Calculated properties

We ran HISS on O vacancy with added H near the amorphous SiO₂/amorphous InGaZnO₄ interface (d_int = 3.3 Å (in a-InGaZnO₄, from interface #1)) (remark: one site in one model; includes a wider rearrangement of the stack; not checked against measurements) and found that its energy gain on capture of a free H atom (positive if bound) without change of the charge state +1 is 3.09 eV and its hydrogen binding energy (positive when bound, relative to the free atom) for EF at the bottom of the conduction band of amorphous InGaZnO₄ is 2.70 eV.